First-principles data

CrAuTe2 [#164] was studied in LDA (VWN), where its magnetic moment equals 0.00 μ_B/atom.

Hf3ZrSi4 [#47] was studied in PET-OMat-S (machine-learned potential) (remark: without LO-TO splitting), where its highest Γ-point phonon frequency equals 338 1/cm.

Pb2STe [#129] was studied in CHGNet 0.3.0 (machine-learned potential), where its V/N equals 32.0 Å³ per atom.

Within DFT (PBE), Ge2Sb2Se2Te3 [#8] (+1.5% biaxial strain in the (001) plane) is found to have a maximum first-shell Ge–neighbour separation r_max of 3.602 Å and a strain along the (001) plane normal of -0.350 %.

ZnGaScO4 [#160] was studied in SevenNet-l3i5 (machine-learned potential), where its V/N equals 11.7 Å³ per atom.

Within rigid-ion Morse (force field), Ti2BaSrO6 [#123] is found to have a c44 of 126.5 GPa, an isotropic Poisson ratio (VRH) of 0.268, a polycrystalline P-wave velocity of 7.175 km/s, a transverse acoustic velocity vT in polycrystalline form of 4.038 km/s and a θD from elastic constants of 577.1 K.

Li3Sn2Bi2 [C2/m] was studied in PBEsol+SOC, where its near-Fermi-level density of states (DOS, window half-width ≈ 0.2 eV) equals 0.394 states/eV per atom.

Within PBE+U, CoGdB4 [#55] is found to have a formation energy from the elements of -0.53 eV/atom.

Within DFT (r2SCAN), a two-dimensional (2D) nanosheet of W3MoSe6Te2 (remark: doubtful) is found to have a CBM depth below vacuum of 3.42 eV.

Within SevenNet-l3i5 (machine-learned potential), alpha-Bi is found to have a ΔE relative to Pm-3m of -46.38 meV/atom.

Within rev-vdW-DF2, AlCoLa2O6 [#123] is found to have a near-Fermi-level density of states (DOS, window half-width ≈ 0.2 eV) of 0.309 states/eV per atom, a spin polarization around the Fermi energy of -58.93 % and a maximum site-projected spin moment of 0.480 μ_B.

Within DFT (PBEsol), Al3Pt2 [#164] is found to have a bulk resistivity × MFP, c direction of 27.90 10⁻¹⁶ Ω m².

Within PBE+U, LiMnAlF6 [P321] is found to have a magnetic moment of 0.56 μ_B/atom.

Ga2InSc3N6 [#8] was studied in HSE06+D3(BJ), where its theoretical direct band gap equals 2.632 eV.

Zn5PbS6 [#156] was studied in revPBE, where its V/N equals 22.8 Å³ per atom.

Within DFT (PBE), RuAg [#59] is found to have a theoretical energy band gap of 0.00 eV.